Computed values

- monoclinic SrPd3Bi2 intermetallic (C2/m): DFT-r2SCAN Pd 4d electron count per atom (filled states) 9.5, band center ε_4d − EF of occupied Pd states -2.80 eV, Bi 6s electron count per atom (filled states) 1.8, band center ε_6s − EF of occupied Bi states -11.27 eV, Bi 6p electron count per atom (filled states) 3.5, band center ε_6p − EF of occupied Bi states -3.18 eV
- monoclinic molybdenum nickel boride MoNiB2 (P21/m): DFT-r2SCAN Mo 4d electron count per atom (filled states) 5.1, band center ε_4d − EF of occupied Mo states -3.37 eV, Ni 3d electron count per atom (filled states) 8.7, band center ε_3d − EF of occupied Ni states -2.95 eV, B 2p electron count per atom (filled states) 2.6, band center ε_2p − EF of occupied B states -5.43 eV
- orthorhombic Ag2HgSI2 (Cmc21): r2SCAN+rVV10 I 5p electron count per atom (filled states) 5.5, I 5p-band center vs. VBM (occupied states) -2.12 eV
- monoclinic Cd(NH3)2Cl2 (diamminedichlorocadmium) (C2/m): r2SCAN+rVV10 Cl 3p electron count per atom (filled states) 5.7, Cl 3p-band center vs. VBM (occupied states) -1.26 eV
- Hf3Zr3FeSn2 (P-62m): DFT-r2SCAN Hf 5d electron count per atom (filled states) 3.1, band center ε_5d − EF of occupied Hf states -1.64 eV, Zr 4d electron count per atom (filled states) 3.1, band center ε_4d − EF of occupied Zr states -1.65 eV, Fe 3d electron count per atom (filled states) 6.8, band center ε_3d − EF of occupied Fe states -2.09 eV
- CsTl2NpBr8 (P2/m): r2SCAN+U Cs 5p electron count per atom (filled states) 6.0, band center ε_5p − EF of occupied Cs states -6.93 eV, Tl 6s electron count per atom (filled states) 1.8, band center ε_6s − EF of occupied Tl states -3.80 eV, Tl 6p electron count per atom (filled states) 0.9, Np 6d electron count per atom (filled states) 2.2
- orthorhombic Rb5Sb2Br2 (Cmce): r2SCAN+rVV10 Rb 4p electron count per atom (filled states) 6.0, band center ε_4p − EF of occupied Rb states -12.27 eV, Sb 5s electron count per atom (filled states) 1.7, band center ε_5s − EF of occupied Sb states -8.28 eV, Sb 5p electron count per atom (filled states) 4.1, band center ε_5p − EF of occupied Sb states -1.35 eV
- rhombohedral PaHCl (R-3m): r2SCAN+rVV10 Pa 6d electron count per atom (filled states) 2.8, band center ε_6d − EF of occupied Pa states -3.25 eV, Pa 5f electron count per atom (filled states) 1.6, band center ε_5f − EF of occupied Pa states -1.23 eV, H 1s electron count per atom (filled states) 0.9, band center ε_1s − EF of occupied H states -5.20 eV
- monoclinic Sc2ZrAu3 intermetallic (P2/m): DFT-r2SCAN Sc 3d electron count per atom (filled states) 1.9, band center ε_3d − EF of occupied Sc states -2.34 eV, Zr 4d electron count per atom (filled states) 3.2, band center ε_4d − EF of occupied Zr states -2.23 eV, Au 5d electron count per atom (filled states) 9.6, band center ε_5d − EF of occupied Au states -5.23 eV
- C10H11FeN4O3S (P-1): r2SCAN+rVV10 Fe 3d electron count per atom (filled states) 6.3, Fe 3d-band center vs. VBM (occupied states) -2.07 eV, C 2p electron count per atom (filled states) 2.7, C 2p-band center vs. VBM (occupied states) -5.16 eV, O 2p electron count per atom (filled states) 4.1, O 2p-band center vs. VBM (occupied states) -5.32 eV
- triclinic BiCuO(AsO4) (P-1): r2SCAN+U Bi 6s electron count per atom (filled states) 1.7, Bi 6s-band center vs. VBM (occupied states) -8.12 eV, Bi 6p electron count per atom (filled states) 1.4, Bi 6p-band center vs. VBM (occupied states) -3.50 eV, Cu 3d electron count per atom (filled states) 9.2, Cu 3d-band center vs. VBM (occupied states) -2.98 eV
- tetragonal lanthanum scandium silicide La2ScSi2 (P4/mbm): DFT-r2SCAN Si 3p electron count per atom (filled states) 3.0, band center ε_3p − EF of occupied Si states -2.18 eV
- Y5Ni2Sb (I4/mcm): DFT-r2SCAN Y 4d electron count per atom (filled states) 2.1, band center ε_4d − EF of occupied Y states -1.70 eV, Ni 3d electron count per atom (filled states) 8.8, band center ε_3d − EF of occupied Ni states -1.89 eV, Sb 5s electron count per atom (filled states) 1.5, band center ε_5s − EF of occupied Sb states -9.90 eV
- orthorhombic KIrTeO6 (Imma): DFT-r2SCAN Te 5p electron count per atom (filled states) 1.3, Te 5p-band center vs. VBM (occupied states) -6.73 eV, O 2p electron count per atom (filled states) 4.9, O 2p-band center vs. VBM (occupied states) -3.69 eV
- monoclinic NaGaH3BP2O10 (C2/c): DFT-r2SCAN Ga 4s electron count per atom (filled states) 0.5, Ga 4s-band center vs. VBM (occupied states) -7.00 eV, Ga 4p electron count per atom (filled states) 0.8, Ga 4p-band center vs. VBM (occupied states) -4.73 eV, H 1s electron count per atom (filled states) 0.4, H 1s-band center vs. VBM (occupied states) -6.67 eV
- trigonal potassium copper gallium chloride KCuGa2Cl8 (P-3): r2SCAN+rVV10 K 3p electron count per atom (filled states) 6.0, K 3p-band center vs. VBM (occupied states) -14.05 eV, Cu 3d electron count per atom (filled states) 9.9, Cu 3d-band center vs. VBM (occupied states) -0.48 eV, Ga 4s electron count per atom (filled states) 0.8, Ga 4s-band center vs. VBM (occupied states) -9.18 eV
- monoclinic lanthanum rhodium phosphide LaRh3P2 (C2/m): DFT-r2SCAN P 3p electron count per atom (filled states) 3.5, band center ε_3p − EF of occupied P states -4.73 eV
- tetragonal YAgIn5 intermetallic (P4/mmm): DFT-r2SCAN In 5p electron count per atom (filled states) 2.0, band center ε_5p − EF of occupied In states -3.34 eV
- monoclinic potassium silver tin fluoride KAg2SnF8 (P2/m): DFT-r2SCAN Sn 5p electron count per atom (filled states) 0.7, Sn 5p-band center vs. VBM (occupied states) -5.26 eV, F 2p electron count per atom (filled states) 5.6, F 2p-band center vs. VBM (occupied states) -3.59 eV
- monoclinic chromium vanadium sulfide CrVS3 (P21/m): DFT-r2SCAN Cr 3d electron count per atom (filled states) 4.7, Cr 3d-band center vs. VBM (occupied states) -2.86 eV, V 3d electron count per atom (filled states) 3.7, V 3d-band center vs. VBM (occupied states) -2.17 eV, S 3p electron count per atom (filled states) 4.6, S 3p-band center vs. VBM (occupied states) -3.67 eV
- triclinic Rb2Bi(ClO4)5 (P-1): DFT-r2SCAN Cl 3p electron count per atom (filled states) 1.4, Cl 3p-band center vs. VBM (occupied states) -7.16 eV, O 2p electron count per atom (filled states) 4.7, O 2p-band center vs. VBM (occupied states) -2.70 eV
- Y2FeCuC (P4/mmm): DFT-r2SCAN C 2p electron count per atom (filled states) 3.5, band center ε_2p − EF of occupied C states -3.12 eV
- triclinic bismuth manganese tin oxide BiMn2SnO6 (P1): r2SCAN+U Sn 5s electron count per atom (filled states) 0.7, Sn 5s-band center vs. VBM (occupied states) -7.14 eV, Sn 5p electron count per atom (filled states) 0.9, Sn 5p-band center vs. VBM (occupied states) -4.80 eV, O 2p electron count per atom (filled states) 5.1, O 2p-band center vs. VBM (occupied states) -3.43 eV
- triclinic C16H20Cl2FeMnN6O2 (P-1): r2SCAN+rVV10 Mn 3d electron count per atom (filled states) 5.2, Mn 3d-band center vs. VBM (occupied states) -1.86 eV, Fe 3d electron count per atom (filled states) 6.7, Fe 3d-band center vs. VBM (occupied states) -0.89 eV, C 2p electron count per atom (filled states) 2.7, C 2p-band center vs. VBM (occupied states) -6.01 eV